Calculated properties

Formula; Case; Functional; Remark; Energy change on dissociation at 0 K [eV]
gas-phase dissociation TiCl3(dmp)⁻ → TiCl2(dmp) + Cl⁻; dmp: 3-dimethylaminopropyl; ωB97M-V//ωB97X-D3(BJ); not checked against measurements; 2.07
the gas-phase dissociation AlCl(SMe)⁺ → AlCl + SMe⁺ (rearranged); -; ωB97M-V//ωB97X-D3(BJ); not checked against measurements; 2.32
gas-phase dissociation RhCp(NCMe)⁻ → Rh(NCMe)⁻ + Cp; NCMe: acetonitrile; ωB97M-V//ωB97X-D3(BJ); "not checked against measurements; the ion may have a lower form; a ground state's spin is unsure; spin-contaminated"; 4.01
gas-phase dissociation RhCp(CO)(thf)⁺ → RhCp(CO)⁺ + THF; thf: tetrahydrofuran; ωB97M-V//ωB97X-D3(BJ); not checked against measurements; 1.79
gas-phase dissociation NbCl4(OtBu)⁺ → NbCl3(OtBu) + Cl⁺; -; ωB97M-V//ωB97X-D3(BJ); "not checked against measurements; the ion is at best metastable"; 6.61
gas-phase dissociation Nb(SiMe3)Cl4⁻ → Nb(SiMe3)Cl3⁻ + Cl; -; ωB97M-V//ωB97X-D3(BJ); not checked against measurements; 3.67
gas-phase dissociation Mo(CO)5(thf)⁺ → Mo(CO)5⁺ + THF; thf: tetrahydrofuran; ωB97M-V//ωB97X-D3(BJ); "not checked against measurements; far from the other functionals"; 2.07
gas-phase dissociation W(NtBu)2(NMe2)⁺ → W(NtBu)2 + NMe2⁺ (rearranged); -; ωB97M-V//ωB97X-D3(BJ); "not checked against measurements; spin-contaminated"; 3.03